Computed values

1. Ca3Pd4As4 (space group Immm), (011) surface: r²SCAN surface energy 0.93 J/m²